First-principles data

Si(111) covered by 1 ML H (one per top Si atom), etch step (*Si)Si(OH)3 + HF(g) → *SiH + SiF(OH)3(g) (HF breaking the last Si-Si back bond; once the site has reacted with 2 H2O), A = 1.15 nm² per surface cell by RPBE//r²SCAN+rVV10 (remark: not checked against measurements) -> E_ads before reaction (negative = bound) -0.29 eV, ΔE_r from isolated reactants to desorbed products -2.27 eV, energy change from the separated reactants to the products as adsorbed, desorption not included -2.02 eV, E_des of the gaseous product -0.25 eV